First-principles data

PBEsol predicts that Rh_2/θ-TaN(0001) with 1 ML NH occupying the next N sites (without surface reaction) (remark: the same calculation in r2SCAN+rVV10 missed its lab check; a much lower form counts as reacted only by a slightly stretched bond; rests on an intact structure that is metastable against reacting with the surface; an idealized termination; the flat form isn't level) has an E(heaped or upright) − E(flat-lying) of 0.46 eV. r²SCAN+rVV10 predicts that Ge(100)-(2×1), with one OH and one H on each dimer, and every OH on the same side of the row, after replacing 2.3 OH per nm² by F (1.28 nm² cell) has a number of severed backbonds in the slab cell of 0. ωB97M(2) with measured sublimation enthalpies and rev-vdW-DF2's formation energy of the solid predicts that the reaction Co(CH2CHCH2)(CO)3(g) + 2 SiH3N(CH3)2(g) → CoSi2(s) + CH3CHCH2(g) + 2 CH3NCH2(g) + 3 CO(g) + 7/2 H2(g) (remark: the same calculation in ωB97M-V missed its lab check) has a heat of reaction at 298 K (ΔH) of 4.38 eV. r2SCAN gives F-43m GaAs containing 6.9×10²⁰ cm⁻³ of Y_Ga defects (3.12% of Ga sites) (periodically doped with neutral impurities, r2SCAN cell parameters from before doping) (remark: not checked against measurements) a calculated strain-only band gap change ΔEg on doping of -0.120 eV. r2SCAN predicts that an In atom (bonded to 5 O; 2.94 Å from the defect) at an O vacancy holding two H (charge +2; as one H on metal and a hydroxyl; the missing O was bonded to 2 In and 1 Ga; nearest metals Ga at 1.8 Å, In at 2.3 Å, In at 2.4 Å, Zn at 3.4 Å and Zn at 3.7 Å) in amorphous InGaZnO_x (In/Ga/Zn molar ratio 5/1/6) (remark: not checked against measurements; a learned potential made the glass; without the cell's charged background, about 0.2 eV higher per unit of positive charge; with the core hole its sign may differ) has an initial-state In 1s core-level shift (CLS) from the mean In binding energy in the defect-free film of 0.00 eV and an In 1s binding energy shift in the initial-state approximation, relative to the same atom without the defect of -0.17 eV. RPBE//rev-vdW-DF2 gives the reaction N2H4* → 2 NH2* on Ru(0001) precovered with 1.9 chd per nm² (1.59 nm² cell, chd: 1,3-cyclohexadiene) an activation energy from the adsorbed reactant of 0.25 eV and a reverse Ea relative to isolated adsorbed products of 2.06 eV. HISS predicts that near-interface La_Al in an a-Al2O3/a-InGa3Zn2O8 stack (0.4 Å into the amorphous InGa3Zn2O8 from interface 1, at a site bonded to 5 O, Fermi level at the VBM of amorphous InGa3Zn2O8, against double hcp La and fcc Al) (remark: one site in one model; includes a wider rearrangement of the stack; not converged with the cell's size; a hybrid's energy for a metal is a doubtful reference; not checked against measurements) has a defect formation energy in charge state +2 of -3.08 eV. DD-PBE0 on HSE06 geometries gives a pair made of a Si substitutional on Zr and a Si substitutional on Zr in monoclinic ZrO2 (P21/c, #14) (charge +1, spin 1/2, about C1 symmetry, nucleus: Si with 6 O at 1.77 to 1.90 Å, part of the defect, 5.01 Å from the atom with the most spin) (remark: the isotropic part lacks core polarization) an isotropic ²⁹Si hyperfine parameter A_iso of -0.23 MHz and an A_dip(²⁹Si) (A∥ = A_iso + 2A_dip) of -0.23 MHz. PBEsol ΔSCF on HSE06 geometries gives a Hf atom (bonded to 7 O at 2.02 to 2.31 Å; 6.5 Å from the defect's centre; 4.1 Å into the monoclinic HfO2 from the interface) at interstitial H (charge +1; 0.2 Å into the monoclinic HfO2 from the interface) in a stack of monoclinic HfO2(001) slab supported on non-crystalline SiO2 (remark: atoms' shifts narrowly missed their lab check; one small model of the interface; the frozen core made Hf's shifts 21% too large in test molecules) a Hf 4f CLS vs. the average BE in the defect-free m-HfO2 interior of 0.09 eV, a Hf 4f core-level shift in the initial-state approximation, referenced to the average over interior sites of defect-free m-HfO2 of 0.08 eV and a final-state (screening) contribution to the Hf 4f binding-energy shift with respect to the mean peak position inside the monoclinic HfO2 without the defect of 0.01 eV. DD-r²SCAN predicts that F on O's site next to Mg on Si's site in α-quartz SiO2 (P3221) (net spin 0 μB at charge +1 and 1 μB at charge 0) (remark: it has rearranged away from the named sites; a lower electronic state was found; such values missed their lab check) has a photon energy of vertical emission on electron capture at charge +1, if radiative of 1.77 eV and a vertical photoionization energy for hole emission from charge state +1 of 8.81 eV. RPBE on rescaled r²SCAN geometries predicts that a free-standing 0.44 nm diameter [111] nanowire of OsSi (Pm-3m, #221) (6 atoms per unit cell, composition Os3Si3) has a maximum atomic magnetic moment of 0.83 μ_B, a minimum atomic magnetic moment m_min (negative when opposite to the largest moment) of -0.04 μ_B and a net magnetic moment per 6-atom cell (sum of atomic moments) of 2.35 μ_B. HSE06 predicts that an O atom (bonded to 1 Si at 1.66 Å and 1 P at 1.66 Å with an angle of 151°; bonded to the added P; 0.1 Å into the Si0.5Ge0.5 from the Si0.5Ge0.5/SiO2 interface at the channel's upper face) at a Si dangling bond (backed by one Ge, one O and one Si) with P in place of the Si (charge 0; 0.5 Å into the Si0.5Ge0.5 from the Si0.5Ge0.5/SiO2 interface at the channel's upper face) in a stack of HfO2/SiO2 on (001) Si0.5Ge0.5 coherently strained to silicon (remark: one small model of the interface; the alloy is an ordered stand-in) has a ground-state IAO charge of O of -0.85 e. optB88-vdW//rev-vdW-DF2 gives the reaction Al(N(CH3)2)2F* → Al(N(CH3)2)F* + N(CH3)2* on Al-terminated D023-ZrAl3(110) (remark: this method puts whole depositions too far uphill) a reaction energy for separately adsorbed reactants and products of -0.07 eV. r²SCAN+rVV10//rev-vdW-DF2 gives splitting of chemisorbed Pt(CH2CCH2) into a platinum adatom and adsorbed CH2CCH2 on Pt(111) (remark: the same calculation in rev-vdW-DF2 missed its lab check; the saddle has no imaginary mode on a rigid slab) an activation energy from the adsorbed reactant of 0.63 eV. TASK predicts that H_i near the o-Hf0.5Zr0.5O2(100)/a-Al2O3 interface (within amorphous Al2O3, 1.4 Å off interface 1, attached to 1 O in charge state q = +1, to 1 Hf and 1 Zr in charge state q = -1) (remark: one site in one model; shallow levels aren't counted; its depth differs with its charge) has a lowest-formation-energy charge state at the VBM of orthorhombic Hf0.5Zr0.5O2 of 1 e and a lowest-formation-energy charge state at the CBM of orthorhombic Hf0.5Zr0.5O2 of -1 e. r²SCAN+rVV10 on rev-vdW-DF2 geometries gives an ordered monolayer of the thiol C10H5F17S (R-SH → RS* + H*, R = 1H,1H,2H,2H-perfluorodecyl, H* on a surface anion) on bare tetragonal SrTiO3(001), SrO-ended (2.2 molecules/nm², 2 per cell) (remark: this kind of calculation missed its lab check; such changes were mostly too negative) a work function shift relative to the uncoated surface, from the vacuum potential step in the absence of band bending of 1.99 eV. HSE06 gives fluorine substituting for oxygen in amorphous indium gallium zinc oxide (In:Ga:Zn = 3:1:1) (O site, originally CN = 4 with r(O–In) = 2.10, 2.18, 2.23, 2.40 Å) (remark: a learned potential made the glass; not checked against measurements; one site in one model; includes a lasting rearrangement of the glass) a Fermi level, counted upwards from the conduction band minimum, at which the ion takes two electrons and parts into a neutral O vacancy and a distant ion (charge +1) of 0.95 eV. RPBE on rescaled rev-vdW-DF2 geometries predicts that iridium replacing one silicon atom 2.3 Å beneath the tetragonal MoSi2(110) surface terminated by molybdenum and silicon (remark: the same calculation in rev-vdW-DF2 missed its lab check on pure metals) has an Ir-for-Si substitution energy vs. solid iridium and silicon of 2.15 eV and an energy change on moving the impurity to this site from an equivalent site 4.5 Å below the surface of -0.58 eV. G0W0@ωB97X-D3(BJ)//ωB97X-D3(BJ) predicts that gaseous Si(NMe2)3(OH) (name: tris(dimethylamino)(hydroxy)silane) has a binding energy of occupied level 13 counted down from the HOMO, degenerate levels counted once of 15.5 eV, a binding energy of occupied level 14 counted down from the HOMO, degenerate levels counted once of 16.1 eV, a binding energy of occupied level 15 counted down from the HOMO, degenerate levels counted once of 16.7 eV and a binding energy of occupied level 16 counted down from the HOMO, degenerate levels counted once of 17.9 eV. r2SCAN gives a Zn atom (neighbours O at 1.86, 1.87 and 1.95 Å; nearest metal Zn at 2.56 Å; 2.09 Å from the defect) at an O vacancy (charge +2; the missing O was bonded to 1 In and 2 Zn; nearest metals Zn at 2.1 Å, Zn at 2.1 Å, In at 2.5 Å, In at 3.4 Å and Zn at 3.5 Å) in amorphous In-Zn oxide (In:Zn = 1:1) (remark: such values missed their lab check; a learned potential made the glass) a ⁶⁷Zn quadrupole coupling constant (C_Q) of 48.6 MHz and an EFG asymmetry parameter η of 0.47. r²SCAN+rVV10 on rev-vdW-DF2 geometries gives an ordered monolayer of the amine C12H27N (R-NH2 → RNH2*, R = dodecyl) on clean Pd(111) (4.36 molecules/nm², 2 per cell) (remark: this kind of calculation missed its lab check; r2SCAN+rVV10's magnetism here may be an artefact; such changes were mostly too negative) a work-function modification Δϕ due to the coating of -2.98 eV. one-shot HSE06 on r²SCAN+rVV10 orbitals and geometries gives a free-standing (-111) film of 6 cation layers cut from monoclinic (P21/c) ZrO2 (bare, doped with 1 Ce for Zr per 44 Å² cell, dopants in the middle layers) (remark: not checked against measurements; the k-mesh can miss a band edge) an ionisation potential referenced to the higher of the two faces' vacuum levels of 7.58 eV, an ionisation energy I measured to the lower of the slab's two vacuum levels of 7.52 eV, a higher-vacuum-level-side electron affinity of 3.01 eV, an electron affinity χ at the face with the lower vacuum level of 2.96 eV and a calculated bandgap energy (counting any surface states) of 4.57 eV. r2SCAN gives Sn on Si's site at the C core of the 90° Shockley partial in SiC (F-43m, #216) (Burgers vector 1/6⟨112⟩, line along ⟨110⟩, glide plane (111), core structure: glide set, with the double-period reconstruction, one defect per 12.3 Å of line) (remark: this method missed its lab check in Si) a defect–dislocation interaction energy, attraction counted as positive, Fermi energy 0.52 eV above the valence band edge of 1.02 eV and a defect–dislocation interaction energy, attraction counted as positive, Fermi energy 1.72 eV above the valence band edge of 1.02 eV. HISS predicts that an interstitial O2 molecule in a-InZnO with In:Zn = 1:5 (at a site beside a void where it rests at charge 0 as a triplet O2 molecule, with O bonded to Zn at 2.33 Å, Zn at 2.38 Å, Zn at 2.41 Å, and O bonded to Zn at 2.23 Å, Zn at 2.45 Å, Fermi level at the conduction band minimum, against O2 gas) (remark: a learned potential made the glass; not checked against measurements, and a related check on crystals missed; without dispersion; one site in one model) has a formation energy in charge state -1 of 0.70 eV and a formation energy in charge state -2 of 0.06 eV. PW6B95-D3(BJ)//ωB97X-D3(BJ) gives the vapor-phase oxidative addition (OA) step NiCl2 + N2H4 → Ni(NH2)2Cl2 (remark: the same calculation in ωB97M-V missed its lab check on activation energies; spin-contaminated) an enthalpy change from the isolated reactants to the transition state of step 2 of 2 on the S = 1 surface at 298 K of 92.7 kJ mol⁻¹. PBEsol on HSE06 geometries predicts that an Y substitutional on Si in zinc-blende SiGe (an ordered alloy, charge 0, spin 1/2, about Cs symmetry, nucleus: Si with 4 Ge at 2.38 to 2.41 Å, 5.28 Å from the atom with the most spin, mean of 2 alike) (remark: sensitive to the k-mesh) has a ∫(ρ↑ − ρ↓) dV over the atom's Voronoi cell of 0.008 electrons. PBEsol on r²SCAN geometries gives Ni on Al's site in Ru2Al3 (I4/mmm) (the lowest of the inequivalent sites, rich limits set by the pure elements or spontaneous vacancies, ignoring other compounds) (remark: not checked against measurements) a Ni impurity formation energy in the Ru-rich limit, referenced to bulk Ni of 0.47 eV and a Ni impurity formation energy in the Al-rich limit, referenced to bulk Ni of 1.59 eV. r²SCAN on HSE06 geometries predicts that a pair made of a Sc substitutional on Hf and a Ta substitutional on Hf in monoclinic HfO2 (P21/c, #14) (charge +1, spin 1/2, about C1 symmetry, nucleus: O with 2 Hf at 2.03 to 2.11 Å and 1 Sc at 2.05 Å, 2.77 Å from the atom with the most spin) has a quadrupolar coupling constant χ of oxygen-17 of 0.94 MHz and a ∫(ρ↑ − ρ↓) dV over the atom's Voronoi cell of 0.058 electrons. HSE06 (relaxed in HSE06) predicts that interstitial oxygen in amorphous indium gallium zinc oxide (In:Ga:Zn = 4:1:1) (where, in charge state 0, a peroxide bond joins an O bound to Zn (2.01 Å) and In (2.21, 2.65 Å) with an O bound to In (2.20, 2.26 Å), EF at the conduction band bottom, referenced to half the energy of O2) (remark: a learned potential made the glass; not checked against measurements, and a related check on crystals missed; one site in one model; includes a lasting rearrangement of the glass) has a formation energy in charge state -1 of 0.29 eV. r²SCAN+rVV10 predicts that Nb_4 on NH-terminated TiN(111), NH filling every site of the next N layer (most stable configuration found, no reaction with the surface) (remark: this method missed its lab check; a much lower form may have been missed; a larger cell may hold a lower, longer shape; rests on an intact structure that is metastable against reacting with the surface; an idealized termination) has a cluster binding energy per atom vs. separated adatoms on the surface (positive = bound) of 0.49 eV, an adatom detachment energy (one atom, final state an isolated adatom) of 0.77 eV, an energy per metal atom referenced to the bulk phase of the metal of 1.87 eV, a mean adsorption energy per atom relative to free atoms (positive = exothermic) of 4.89 eV and a fragmentation energy, N → 2 + 2 atoms, both fragments adsorbed of 0.90 eV. LC-ωPBE predicts that a normal Si-O bond near the interface of a-SiO2 on beta-Ga2O3(-201) (1.7 Å into the amorphous SiO2 from interface 1, total charge 0, reaction: Si-O + a free H atom → Si• + H-O) (remark: one path at one site in one model; the bonds that change differ from those named; an end point may not be fully relaxed; a higher saddle may be missing; more than one step, with one saddle converged; the path dips below its start; the reactants have a lower arrangement; not checked against measurements) has a forward barrier height of 1.04 eV. r²SCAN on r²SCAN+rVV10 geometries gives a Mg atom (bonded to 2 C, and to 3 O of the surface) of intact adsorbed Mg(EtCp)2 on α-Al2O3 (0001) (hydroxylated, bridging OH: 15.3 nm⁻²) (adsorption density 0.73 nm⁻²) (remark: partly dissociated, with a bond stretched by over 18%) a ground-state q_Bader(Mg) of 1.66 e, a Bader charge on core-ionised Mg, counting the hole's positive charge of 2.07 e and an increase in the adsorbate's Bader electron population with the core hole (an overestimate of the charge transfer) of 0.16.